DFT results

Cu(acac) adsorbed on Al/Cu-terminated θ-CuAl2(101), acac: acetylacetonate by rev-vdW-DF2 (remark: some starts fell apart, so it may be short-lived) → net Bader charge of the adsorbate -1.74 e, work function change upon adsorption at one adsorbate per 1.41 nm² -1.00 eV, highest harmonic vibrational frequency of the adsorbate 3122 cm-1
amorphous In-Ga-O with In:Ga = 2:1, O atom (bonded to 4 In; 3.70 Å from the defect) at interstitial H (charge +1; as a hydroxyl; nearest metals Ga at 2.2 Å, Ga at 2.5 Å, In at 2.7 Å, In at 2.8 Å and Ga at 2.8 Å) by r2SCAN (remark: such values missed their lab check; a learned potential made the glass) → ¹⁷O quadrupolar coupling constant C_Q 2.09 MHz, quadrupolar asymmetry 0.81